r²SCAN predicts that MnCu4Sn (space group F-43m, No. 216) has a Vzz(Mn) of -0.18 ×10²¹ V/m², an asymmetry parameter η of the Mn EFG tensor of 0.00, a magnitude of CQ(Mn) of 1.47 MHz, a position of the highest-frequency peak in the manganese NQR spectrum of 0.442 MHz, a Vzz(Cu) of -6.59 ×10²¹ V/m² and an asymmetry parameter η of the Cu EFG tensor of 0.00.